Computed values

With r2SCAN ΔSCF on r2SCAN+rVV10 geometries, we obtain for a surface Ni atom (bonded to 4 Si, and to Cl of the adsorbate; 0.2 Å above the adsorbate-free surface's top heavy atom; one of 2 alike) beside intact adsorbed SiMeCl3 on pristine NiSi(010) in the Pnma setting with b as the smallest lattice parameter (coverage = 0.89/nm2) (remark: its lab check passed, but had no case like this; the thin slab distorts; the surface is metastable, as it has a lower form; at best metastable, as a reacted form is lower) a ΔEB(Ni 2p3/2) relative to the substrate line of -0.89 eV, a Ni 2p3/2 CLS in the initial-state approximation, relative to the substrate peak of -0.84 eV and a relaxation contribution to the Ni 2p3/2 chemical shift with respect to the substrate peak of -0.05 eV.